Simulation summary

| Compound | Space group | Theory | Density of states within about 0.4 eV of the Fermi energy [states/eV per atom] |
|---|---|---|---|
| Zr5Pb3 | No. 193 | DFT-LDA | 0.739 |